Simulation summary

A two-dimensional crystal of BN (ε$_{biax}$ = +2% in plane) was studied in Tersoff (force field), where its strain energy E$_s$ equals 23.20 meV/atom and its avg. in-plane σ$_{2D}$ (tension > 0) equals 6.556 N/m.
La$_2$NiSi$_6$ (Amm2, orthorhombic) was studied in PBE, where its volume per atom equals 19.8 A^3/atom.
Within HSE06@PBE, a two-dimensional crystal of MoS$_4$W (ε$_{biax}$ = -0.75% in plane) is found to have a theoretical VBM–CBM gap of 2.36 eV.
Within PBEsol, Al$_5$InN$_6$ (Cm, monoclinic) (uniaxial strain ∥ [100]: -1.5%, transverse dimensions constant) (remark: doubtful) is found to have a hole effective mass (harmonic mean over directions) of 0.915 mₑ.
Ga$_3$Ru$_5$ (Cmmm, orthorhombic) was studied in PBE, where its magnetization M equals 0.26 μ_B/atom.
Within HSE06@PBE, a sheet of WSe2 is found to have an electron affinity χ of 3.07 eV.
ScInN2 (P4/mmm) was studied in PW91, where its single-crystal elastic constant C33 equals 278.1 GPa and its single-crystal elastic constant C44 equals 126.3 GPa.
Within PBE+D3(BJ), YMoSe3 (P3m1) (+2.4% biaxial strain in the (0001) plane) is found to have an ε$_⊥$ (normal to the (0001) plane) of -2.246 %.
AuInSn$_2$ (P4mm, tetragonal) ((001) in-plane biaxial strain of +1.5%) was studied in PBEsol, where its volume per atom equals 23.3 A^3/atom.
MoSe$_8$W$_3$ (P-6m2, hexagonal) was studied in rev-vdW-DF2, where its conduction-band effective mass equals 0.54 mₑ.
Within optB88-vdW, HfS$_2$Se$_2$W (Pm, monoclinic) (remark: doubtful: it includes the strain energy of another functional's geometry) is found to have a formation energy per atom of -0.99 eV per atom.
orthorhombic BaO$_3$Ti ((001) in-plane biaxial strain of -0.8%) was studied in GW (G₀W₀@PBE), where its theoretical minimum vertical band gap equals 4.025 eV. As measured, unstrained BaO3Ti (P4mm) has a smallest direct gap of 3.05 eV (298 K, optical absorption).
Within PET-OMAD-S (machine-learned potential), MoPtSi$_4$Ti$_2$ (Pm, monoclinic) (remark: without LO-TO splitting) is found to have a highest phonon wavenumber at q = 0 (without LO–TO splitting) of 477 1/cm.
GeSe$_2$Sn (Pmc2$_1$, orthorhombic) ((001) in-plane biaxial strain of +0.75%) was studied in rev-vdW-DF2, where its a equals 4.061 Å, its lattice parameter b equals 4.481 Å, its c lattice constant equals 11.26 Å, its calculated density equals 5.662 g/cm^3, its mean NN distance equals 2.640 Å and its shortest Se–X distance (X in the first shell) equals 2.554 Å.
Within PBEsol, RuNi (P4/mmm) (on the lattice of RuIr) is found to have a magnetization M of 0.00 μ_B/atom.
Ge$_2$NiTa (I4/mmm, tetragonal) was studied in PET-OMat-S (machine-learned potential), where its formation energy per atom equals 0.06 eV per atom.
BaMnAu2 (P4/mmm) (-1% biaxial strain in the (110) plane) was studied in PBE, where its theoretical VBM–CBM gap equals 0.00 eV.
Rh$_2$Si$_2$Y (I4/mmm, tetragonal) was studied in revTPSS, where its DOS within ~0.2 eV of E$_F$ equals 0.408 states/eV per atom.
Al$_2$BiLuO$_6$ (R3, rhombohedral) (ε$_{biax}$ = +2.4% in the (0001) plane, all other strains zero) was studied in mBJ, where its hole effective mass (harmonic mean over directions) equals 1.924 mₑ.
Within PBEsol, B2 RuZr is found to have a DOS within ~0.2 eV of E$_F$ of 0.311 states/eV per atom, a ⟨v$_F$⟩ of 6.927 10⁵ m/s, a ħω_p (directional average) of 4.967 eV and an orientationally averaged ρλ figure of merit of 15.71 10⁻¹⁶ Ω m².
BiRh$_2$SbZr$_2$ (R3m, rhombohedral) was studied in PBE, where its a equals 4.510 Å, its c lattice constant equals 22.16 Å, its calculated density equals 9.177 g/cm^3, its mean NN distance equals 2.730 Å, its shortest Bi–X distance (X in the first shell) equals 2.784 Å and its d$_{max}$ from Bi to its first coordination shell equals 2.806 Å.
Within PBE, MgO$_4$Zn$_3$ (P3m1, trigonal) ((0001) in-plane biaxial strain of +1.2%) is found to have a strain energy E$_s$ of 2.251 meV/atom and an average in-plane stress (σ$_{xx}$ + σ$_{yy}$)/2 (tensile > 0) of 2.377 GPa.
Within PET-OMAD-S (machine-learned potential), Ga$_2$Se$_3$ (P6$_1$22, hexagonal) is found to have a formation energy per atom of -0.53 eV per atom. Measurements on Ga2Se3 (phase not stated) find a formation enthalpy of -405.85 kJ/mol (298 K).
sinoite (N$_2$OSi$_2$) (ε$_{biax}$ = +3% in the (010) plane, all other strains zero) was studied in r²SCAN, where its conduction-band effective mass equals 0.43 mₑ.